We ran r²SCAN on tetragonal Ba<sub>4</sub>ZnIn<sub>3</sub> in P4/mmm and found that its ħω_p (intraband, unscreened) is 3.92 eV, its minimum unscreened plasma energy over polarizations is 3.31 eV, its lowest plasmon excitation energy is 8.63 eV, its −Re(ε)/Im(ε) at a wavelength of 633 nm is 0.65, its solar absorptivity of the opaque material is 37 % and its visible transmittance T<sub>vis</sub> at a film thickness of 10 nm is 36 %. When HoCo2Ge2 in I4/mmm is calculated with r²SCAN, the ħω_p (intraband, unscreened) is 3.59 eV, the lowest plasmon excitation energy is 18.08 eV, the solar absorptivity of the opaque material is 48 %, the visible transmittance T<sub>vis</sub> at a film thickness of 10 nm is 35 % and the mean ε2 over 800–2500 nm (interband only, no Drude term) is 25. When monoclinic PdPt<sub>2</sub>Sn<sub>4</sub> in C2/m is calculated with r²SCAN, the ħω_p (intraband, unscreened) is 5.41 eV, the minimum unscreened plasma energy over polarizations is 4.08 eV, the lowest plasmon excitation energy is 14.92 eV, the −Re(ε)/Im(ε) at a wavelength of 633 nm is 0.26, the solar absorptivity of the opaque material is 35 % and the visible transmittance T<sub>vis</sub> at a film thickness of 10 nm is 22 %. When CaAgSn2Se4 in P2/m is calculated with r2SCAN+rVV10, the ħω_p (intraband, unscreened) is 2.68 eV, the minimum unscreened plasma energy over polarizations is 2.43 eV, the lowest plasmon excitation energy is 15.30 eV, the solar absorptivity of the opaque material is 65 %, the visible transmittance T<sub>vis</sub> at a film thickness of 10 nm is 46 % and the spectral width of the hyperbolic regime is 0.00 eV. We ran r²SCAN on hexagonal Li<sub>2</sub>Rh in P6/mmm and found that its ħω_p (intraband, unscreened) is 6.12 eV, its minimum unscreened plasma energy over polarizations is 2.49 eV, its lowest plasmon excitation energy is 8.17 eV, its onset of interband transitions is 0.35 eV, its −Re(ε)/Im(ε) at a wavelength of 633 nm is 0.06 and its solar absorptivity of the opaque material is 36 %. When Ba3Mg7In2 in P2/m is calculated with r²SCAN, the ħω_p (intraband, unscreened) is 3.21 eV, the minimum unscreened plasma energy over polarizations is 2.27 eV, the lowest plasmon excitation energy is 9.20 eV, the −Re(ε)/Im(ε) at a wavelength of 633 nm is 0.38, the solar absorptivity of the opaque material is 38 % and the visible transmittance T<sub>vis</sub> at a film thickness of 10 nm is 31 %. When hexagonal Ti<sub>6</sub>ZnSn in P-6m2 is calculated with r²SCAN, the ħω_p (intraband, unscreened) is 1.70 eV, the minimum unscreened plasma energy over polarizations is 1.50 eV, the lowest plasmon excitation energy is 15.86 eV, the −Re(ε)/Im(ε) at a wavelength of 633 nm is 0.05, the solar absorptivity of the opaque material is 41 % and the visible transmittance T<sub>vis</sub> at a film thickness of 10 nm is 23 %. When orthorhombic Fe<sub>5</sub>Co in Cmmm is calculated with r²SCAN, the ħω_p (intraband, unscreened) is 6.31 eV, the minimum unscreened plasma energy over polarizations is 6.11 eV, the lowest plasmon excitation energy is 7.05 eV, the −Re(ε)/Im(ε) at a wavelength of 633 nm is 0.07, the solar absorptivity of the opaque material is 39 % and the visible transmittance T<sub>vis</sub> at a film thickness of 10 nm is 24 %. We ran r²SCAN on hexagonal VRuB in P-62m and found that its ħω_p (intraband, unscreened) is 2.72 eV, its minimum unscreened plasma energy over polarizations is 2.12 eV, its lowest plasmon excitation energy is 11.27 eV, its solar absorptivity of the opaque material is 43 %, its visible transmittance T<sub>vis</sub> at a film thickness of 10 nm is 11 % and its spectral width of the hyperbolic regime is 0.00 eV. We ran r2SCAN+rVV10 on SrSnAs in P4/nmm and found that its ħω_p (intraband, unscreened) is 4.04 eV, its minimum unscreened plasma energy over polarizations is 1.96 eV, its lowest plasmon excitation energy is 12.55 eV, its solar absorptivity of the opaque material is 55 %, its visible transmittance T<sub>vis</sub> at a film thickness of 10 nm is 42 % and its spectral width of the hyperbolic regime is 0.42 eV. We ran r2SCAN+rVV10 on rhombohedral SrCa<sub>2</sub>N in R-3m and found that its ħω_p (intraband, unscreened) is 2.74 eV, its minimum unscreened plasma energy over polarizations is 1.26 eV, its lowest plasmon excitation energy is 4.55 eV, its onset of interband transitions is 0.44 eV, its optical transparency window width ΔE above the plasmon is 0.00 eV and its −Re(ε)/Im(ε) at a wavelength of 633 nm is 0.42. We ran r²SCAN on rhombohedral SrNi<sub>12</sub>Si<sub>6</sub> in R-3m and found that its ħω_p (intraband, unscreened) is 2.90 eV, its minimum unscreened plasma energy over polarizations is 2.72 eV, its lowest plasmon excitation energy is 17.51 eV, its −Re(ε)/Im(ε) at a wavelength of 633 nm is 0.15, its solar absorptivity of the opaque material is 44 % and its visible transmittance T<sub>vis</sub> at a film thickness of 10 nm is 32 %. When VMnRuGe in F-43m is calculated with r²SCAN, the ħω_p (intraband, unscreened) is 1.95 eV, the lowest plasmon excitation energy is 9.82 eV, the onset of interband transitions is 0.90 eV, the solar absorptivity of the opaque material is 40 %, the visible transmittance T<sub>vis</sub> at a film thickness of 10 nm is 7 % and the mean ε2 over 800–2500 nm (interband only, no Drude term) is 11. We ran r²SCAN on cubic BaRuIn<sub>3</sub> in Pm-3m and found that its ħω_p (intraband, unscreened) is 2.61 eV, its lowest plasmon excitation energy is 11.12 eV, its solar absorptivity of the opaque material is 56 %, its visible transmittance T<sub>vis</sub> at a film thickness of 10 nm is 25 % and its mean ε2 over 800–2500 nm (interband only, no Drude term) is 9.2. We ran r2SCAN+rVV10 on rhombohedral Sn<sub>3</sub>Sb<sub>8</sub> in R-3m and found that its ħω_p (intraband, unscreened) is 3.06 eV, its minimum unscreened plasma energy over polarizations is 2.46 eV, its lowest plasmon excitation energy is 14.97 eV, its −Re(ε)/Im(ε) at a wavelength of 633 nm is 1.2, its solar absorptivity of the opaque material is 18 % and its visible transmittance T<sub>vis</sub> at a film thickness of 10 nm is 12 %. When hexagonal Y<sub>3</sub>Au<sub>7</sub>Sn<sub>3</sub> in P6<sub>3</sub>/m is calculated with r²SCAN, the ħω_p (intraband, unscreened) is 3.68 eV, the minimum unscreened plasma energy over polarizations is 3.52 eV, the lowest plasmon excitation energy is 12.31 eV, the −Re(ε)/Im(ε) at a wavelength of 633 nm is 0.23, the solar absorptivity of the opaque material is 40 % and the visible transmittance T<sub>vis</sub> at a film thickness of 10 nm is 24 %.